Calculated properties

amorphous InGaZnO4 with 6.9 OH per nm², surface Ga atom (bonded to 4 O; 4.7 Å below the adsorbate-free surface's top heavy atom) beside the adsorbed product of the step O-H* + O-AlMeCl* → (O)2AlCl* + CH4 (earlier: AlMe2Cl monomer binds at O-H and loses Me as CH4), coverage 0.86 per nm² / r2SCAN+rVV10 (remark: one small patch, and a learned potential made the glass; the surface is metastable, as it has a lower form; the product may have lower forms) / smallest bonded Ga–O distance 1.84 angstrom / d_max(Ga–O) 1.87 angstrom
alpha-beryllium monoxide, F atom occupying an O lattice site neighboring a F atom occupying an O lattice site, charge -2, atom: F with 2 Be at 1.53 to 1.67 Å, part of the defect / HSE06 ΔSCF on r2SCAN geometries (remark: such values missed their lab check, which had only other elements) / F 1s binding energy minus that of fluorine substituting for oxygen in charge state +1 -4.07 eV
C_Si near the nitrided SiO2/4H-SiC(11-20) heterointerface, 2.3 Å into the 4H-SiC from interface 1, at a site bonded to 3 C + 1 N, Fermi level at the VBM of 4H-SiC, against graphite and Si / r2SCAN (remark: one site in one model; not checked against measurements) / ΔEf, charge state +1 4.93 eV / ΔEf, charge state 0 4.45 eV / ΔEf, charge state -1 7.25 eV / ΔEf, charge state -2 10.25 eV
gas-phase reaction of Hf(N(CH3)2)4 with CH3 to form Hf(CH3NCH2)(N(CH3)2)3 and CH4 / transition-state theory with Eckart tunneling on r2SCAN-D4//ωB97X-D3(BJ) (remark: not checked against measurements) / common logarithm of the high-pressure limiting rate coefficient in cm³ molecule⁻¹ s⁻¹ at 100 °C -14.6 / common logarithm of the high-pressure limiting rate coefficient in cm³ molecule⁻¹ s⁻¹ at 200 °C -14.3 / common logarithm of the high-pressure limiting rate coefficient in cm³ molecule⁻¹ s⁻¹ at 300 °C -14.0 / common logarithm of the high-pressure limiting rate coefficient in cm³ molecule⁻¹ s⁻¹ at 400 °C -13.7
Mo((CH3)3CN)(N(CH3)2)2 adsorbed on Mo/Si-terminated tetragonal MoSi2(110) / r2SCAN+rVV10//rev-vdW-DF2 (remark: the same calculation in rev-vdW-DF2 missed its lab check) / E_form using solid Mo and CH4, NH3 and H2 gases as references 5.07 eV
H-Si(111) surface with each top Si atom singly terminated, etch step (*Si)2SiBr2 + HBr(g) → (*Si)SiBr3 + *SiH (HBr breaking the Si-Si back bond; once the site has reacted with 1 HBr), cell area 1.15 nm² / r2SCAN+rVV10 / ZPE correction to the reactant adsorption energy 0.03 eV
elementary step SiH(CH3)3* → Si(CH3)3* + H* on I-covered Mo(110) with 5.3 preadsorbed I atoms per nm², supercell area of 1.12 nm² / harmonic transition-state theory on r2SCAN+rVV10//rev-vdW-DF2 (remark: the same calculation in rev-vdW-DF2 missed its lab check on clean surfaces' barriers; may be too fast, as any rise to the separated fragments isn't counted) / base-10 logarithm of the forward reaction rate constant in s⁻¹ at 200 °C 5.8 / base-10 logarithm of the forward reaction rate constant in s⁻¹ at 300 °C 6.6 / base-10 logarithm of the forward reaction rate constant in s⁻¹ at 400 °C 7.2
reaction cyclo[CCCCHCHCH]* → CCHCHCHCC* on Si-terminated tetragonal WSi2(112) precovered with 14.5 Si per nm², supercell area of 1.24 nm² / harmonic transition-state theory on optB88-vdW//rev-vdW-DF2 (remark: the same calculation in rev-vdW-DF2 missed its lab check on clean surfaces' barriers; the surface itself rearranges; the layer rearranges into a lower form than its reference; the search may have missed a lower arrangement of the layer) / base-10 logarithm of the forward reaction rate constant in s⁻¹ at 200 °C -10.8 / base-10 logarithm of the forward reaction rate constant in s⁻¹ at 300 °C -6.6 / base-10 logarithm of the forward reaction rate constant in s⁻¹ at 400 °C -3.7
α-aluminum(III) oxide, Hf atom occupying an Al lattice site neighboring a Hf atom occupying an Al lattice site, lowest formation energy configuration for each q / HSE06 (remark: not checked against measurements) / defect relaxation volume in charge state -1 at EF = E_VBM 25.4 Å3 / relaxation volume for q = -1, EF at the CBM 17.2 Å3
amorphous InGaZnO_x (In/Ga/Zn molar ratio 1/1/4), O atom (neighbours Zn at 1.96 Å (which has 4 O), Zn at 2.04 Å (4 O), Zn at 2.05 Å (4 O), In at 2.14 Å (5 O); 2.43 Å from the defect) at an O vacancy (charge +2; the missing O was bonded to 1 In and 3 Zn; nearest metals Zn at 1.8 Å, Zn at 2.0 Å, Zn at 2.2 Å, In at 2.4 Å and Ga at 3.5 Å), spectrum broadened by 1 eV, photon energies calibrated using the experimental ZnO peak / r2SCAN with half a core hole (remark: not checked against measurements; a learned potential made the glass) / σ_peak (O K-edge absorption, 1st of 3 peaks) 1.51 Mb / maximum cross-section σ_max of O K-edge absorption peak 2 of 3 0.70 Mb / O K-edge NEXAFS cross section at the 3rd of 3 maxima 0.51 Mb
a regular Si-Si bond with added 2 Cl near the interface of nitrided SiO2 on Si(001), 1.2 Å into the Si from interface 1 / TASK (remark: one site in one model; one charge is only metastable; includes a wider rearrangement of the stack; the defect moves or rebonds away from this site; the same calculation in HSE06 missed its lab check) / (+2/0) charge transition level above the Si VBM -0.32 eV
hydrolytic cleavage of the indium–arsenic bond of the InAs model compound In(OH)2(H2O)-AsH2 by H3O⁺ in aqueous acid, etchant at 1 mol/L, no additional explicit waters, hydrolysis path / PBE0-D3(BJ)/SMD//B3LYP-D4 (remark: this method missed its lab check; the change with temperature is unreliable; the metal has fewer neighbors than in many solids, so may react far more easily than its film; the metal may hold too few waters; with so few waters the barrier may be far off; ωB97M-V's barriers on metals are below measured ones) / log10 of the per-bond transition state theory rate in s⁻¹ at 80 °C in 1 M etchant -3.3 / log10 of the per-bond transition state theory rate in s⁻¹ at 160 °C in 1 M etchant -0.6
amorphous InGaZnO_x (In/Ga/Zn molar ratio 2/1/2), Zn atom (bonded to 4 O; 3.78 Å from the defect) at interstitial H (charge -1; as a hydroxyl; nearest metals Zn at 2.4 Å, In at 2.5 Å, Zn at 2.6 Å, Zn at 3.0 Å and In at 3.0 Å) / HSE06 on r2SCAN geometries (remark: such values missed their lab check; a learned potential made the glass; it may ionize in a larger cell; metals trap two of the electrons, and in HSE06 such forms are almost never as stable as charge +1; includes a lasting rearrangement of the glass) / nuclear quadrupole coupling constant C_Q of ⁶⁷Zn -20.9 MHz
amorphous indium gallium oxide with an atomic In:Ga ratio of 1:5, metal with a share of the trapped electrons at an O vacancy holding one H (charge -1; with two electrons trapped on metals) / HSE06 on r2SCAN geometries (remark: such values missed their lab check; a learned potential made the glass; some sites may ionize in a larger cell; some sites aren't minima in HSE06; some sites include a lasting rearrangement of the glass; most sites are probably less stable than at charge +1) / magnitude of the ⁷¹Ga quadrupole coupling constant C_Q, averaged over 42 sites where the metal is Ga 22.9 MHz / smallest magnitude of the ⁷¹Ga quadrupole coupling constant C_Q over 42 sites where the metal is Ga 6.4 MHz / maximum absolute ⁷¹Ga quadrupolar coupling constant C_Q among 42 sites where that atom is Ga 43.9 MHz / 1σ scatter in the magnitude of C_Q(⁷¹Ga) over 42 sites occupied by Ga 6.6 MHz / average magnitude of ⁷¹Ga C_Q in GaO_3 environments (25 sites) 23.9 MHz / mean absolute value of the quadrupole coupling C_Q of ⁷¹Ga at the 9 sites bonded to 3 O atoms and 1 H atoms 22.7 MHz
Rh(100): cyclo[CH2CHCHCHCHCHCHCH]* → cyclo[CCHCH2CHCHCHCHCH]* + H* / r2SCAN+rVV10//rev-vdW-DF2 (remark: not checked against measurements) / reaction energy with each species adsorbed separately 0.16 eV
fcc Cu with interstitial N at its Σ5 (310)[001] symmetric tilt grain boundary, uniaxial tensile strain along the GB normal at 0 K with fixed transverse dimensions, one nitrogen atom per 0.20 nm² of GB, bicrystal of 40 sites, 3.6 Å wide at its narrowest, 12 Å between GBs, strain measured from the undoped bicrystal's length / r2SCAN (remark: not fully relaxed) / r_void (largest void, to the closest nucleus) at 18% applied strain 2.5 angstrom / maximum sideways shift between adjacent atoms at a strain of 18% 0.9 angstrom